Computed values

CaLaIrPd (space group F-43m, cubic) by r²SCAN -> colour CIELAB (L*) 78, colour CIELAB (a*) 2, colour CIELAB (b*) 4, colour CIELAB (C*) 4
La2YScSb4 (space group P2/m) by r2SCAN+rVV10 -> colour CIELAB (L*) 69, colour CIELAB (a*) 1, colour CIELAB (b*) -1, colour CIELAB (C*) 2
Ca2AuIn3 (space group Pmm2) by r²SCAN -> colour CIELAB (L*) 82, colour CIELAB (a*) 3, colour CIELAB (b*) 12, colour CIELAB (C*) 13
Hf3ZnN (space group Cmcm, orthorhombic) by r²SCAN -> colour CIELAB (L*) 75, colour CIELAB (a*) -2, colour CIELAB (b*) 5, colour CIELAB (C*) 5
Sc2MgCrC (space group P4/mmm, tetragonal) by r²SCAN -> colour CIELAB (L*) 75, colour CIELAB (a*) -1, colour CIELAB (b*) 1, colour CIELAB (C*) 2
Sr2BiF2 (space group I4/mmm, tetragonal) by r²SCAN -> colour CIELAB (L*) 82, colour CIELAB (a*) -13, colour CIELAB (b*) 66, colour CIELAB (C*) 67
Rh4Zn2AlSn (space group P4/mmm) by r²SCAN -> colour CIELAB (L*) 77, colour CIELAB (a*) -3, colour CIELAB (b*) 3, colour CIELAB (C*) 4
Zr3Sn (space group Pmmn, orthorhombic) by r²SCAN -> colour CIELAB (L*) 78, colour CIELAB (a*) -1, colour CIELAB (b*) 2, colour CIELAB (C*) 2
Sr2MgAg4Zn3 (space group P-4m2, tetragonal) by r²SCAN -> colour CIELAB (L*) 92, colour CIELAB (a*) 0.00, colour CIELAB (b*) 2, colour CIELAB (C*) 2
Li2PuN2 (space group P-3m1) by r²SCAN -> colour CIELAB (L*) 54, colour CIELAB (a*) 2, colour CIELAB (b*) 2, colour CIELAB (C*) 2
Nb4ZnSnC2 (space group P-6m2) by r²SCAN -> colour CIELAB (L*) 75, colour CIELAB (a*) 2, colour CIELAB (b*) 2, colour CIELAB (C*) 3
Zr3NbSn2C2 (space group P3m1, trigonal) by r²SCAN -> colour CIELAB (L*) 74, colour CIELAB (a*) 0.00, colour CIELAB (b*) -1, colour CIELAB (C*) 1